Computed values

formula  space group  method  remark  result
Gd4AuBi3  Pm-3m, No. 221  r2SCAN meta-GGA  -  density 9.63 g/cm³; energy above competing phases 115 meV/atom; cohesive energy 4.22 eV/atom; states at Fermi level 0.27 per eV per atom
Li3Si  Fm-3m  GGA-PBE  -  volume 14.5 Å³/atom
Na2MnCl4  P42/mmc, No. 131  a study of an altermagnet's splitting in HSE06 (with r²SCAN+U's k-mesh correction)  from a coarse k-mesh  mean altermagnetic splitting in HSE06 0.020 eV
Li3TaO4  P2/c, No. 13  r2SCAN meta-GGA  -  density 5.93 g/cm³; energy above competing phases -25 meV/atom; cohesive energy 5.70 eV/atom
K3Sn5Cl3F10  Cmcm, No. 63  r²SCAN+rVV10  -  net moment 0.00 μB/atom
KFe2SbO5  P2/c, No. 13  r²SCAN+U  -  lead of parallel spins over the best other order -290.8 meV per magnetic atom
Zn3Fe3O8  R-3m  r²SCAN+U  -  density 5.50 g/cm³; energy above competing phases 76 meV/atom; states at Fermi level 0.46 per eV per atom
MnSnBr4  P21212  a study of an altermagnet's splitting in HSE06 (with r²SCAN+U+rVV10's k-mesh correction)  -  mean altermagnetic splitting in HSE06 0.037 eV
Y4Mn5Al3  C2/m  r²SCAN+rVV10  -  energy of formation -0.30 eV/atom
TiVS2  P-6m2, No. 187  r2SCAN meta-GGA  -  bulk modulus 106 GPa
Ag2Cu2O3  I41/amd  r²SCAN+rVV10  -  spin polarisation of a current along its best direction 0.0 %; largest altermagnetic splitting 0.00 eV; mean altermagnetic splitting 0.000 eV; lead of the best altermagnetic order over the best other -17.2 meV per magnetic atom
TaNbMoB6  P-6m2, No. 187  r2SCAN meta-GGA  -  volume 9.1 Å³/atom